Computed values

Calculations on the gas-phase ion-pair formation e⁻ + Ir(C2H4)(CO) → Ir(CO)⁻ + C2H4⁺ + e⁻ with CCSD(T)//ωB97X-D3(BJ) (remark: not checked against measurements; includes a large, rough spin-orbit shift) yield a 0 K thermochemical threshold energy of 10.62 eV. Calculations on chain-C6 adsorbed on Ir(111) (chain-C6: a chain of bare carbon atoms) with rev-vdW-DF2 yield a net Bader charge of the adsorbate of -0.84 e, a ΔΦ_ads at an area of 1.03 nm² per adsorbate of -0.19 eV and a highest harmonic wavenumber of the adsorbate of 1816 cm⁻¹. With rev-vdW-DF2, we obtain for one chlorine atom incorporated on the cobalt sublattice of CoSi2 at 3.8 Å below the Co/Si-terminated (110) face (remark: this method missed its lab check on pure metals) an E_sub (Cl from HCl(g) − ½ H2(g), Co to FM bulk Co) of 3.70 eV. Calculations on V_O in a-In-Zn-O (In:Zn = 1:2) (simulation cell of 156 atoms, sample ID 1, Fermi level at the conduction band bottom, energies vs. ½O2) with DFT-r2SCAN (remark: a learned potential made the glass; not checked against measurements) yield a site-minimum formation energy, charge +2 of 1.33 eV and a site-minimum formation energy, charge 0 of 2.84 eV.